tetragonal (P42/nmc) Hf0.5Zr0.5O2 with Sc on 6.25% of the cation sites and Ta on 6.25% of the cation sites, stress-free, one quasi-random Hf14Zr14Sc2Ta2O64 cell
functional: r2SCAN+rVV10
remark: this method missed its lab check
mean static permittivity (at fixed strain): 59.5
lowest principal static permittivity (at fixed strain): 18.4
middle principal static permittivity (at fixed strain): 77.5
highest principal static permittivity (at fixed strain): 82.6